Calculated properties

We ran r2SCAN meta-GGA on Ta6NbW (Cmmm) and found that its ε2^inter(0.5 eV) is 38, its ε2^inter(0.75 eV) is 13, its ε2^inter(1 eV) is 7.9, its ε2^inter(1.25 eV) is 7.1, its ε2^inter(1.5 eV) is 7.8 and its ε2^inter(2 eV) is 9.8.